TASK gives an O vacancy near the interface of orthorhombic Hf0.5Zr0.5O2(100) on amorphous SiO2 (4.4 Å into the amorphous SiO2 from interface 1, at a site bonded to 2 Si) (remark: one site in one model; a metastable level in HSE06; the same calculation in HSE06 missed its lab check) a thermodynamic transition level (+1/0) with respect to the valence band maximum of orthorhombic Hf0.5Zr0.5O2 of 3.85 eV.